HSE06 hybrid DFT predicts that BiCrO3 (R3c) has a computed least direct gap of 3.74 eV.
r2SCAN meta-GGA predicts that tetragonal MnPd2Zn (I4/mmm, no. 139) has a net moment of 0.00 μB per atom.
r2SCAN meta-GGA gives CoTeS (Pca21) an energy of formation of -0.24 eV per atom.
r2SCAN+rVV10 predicts that tetragonal BaPbTeSe (P4mm, no. 99) has a binding energy of a hydrogen-like acceptor of 2.0 meV, an orbital radius of a hydrogen-like acceptor of 66.0 Å, a binding energy of a hydrogen-like donor of 2.1 meV, an orbital radius of a hydrogen-like donor of 58.1 Å and a static permittivity that screens a point charge of 62.9.